formula; space group; method; cell volume per atom [Å³/atom]
Zr2C; P42/mnm, no. 136; PBEsol; 16.7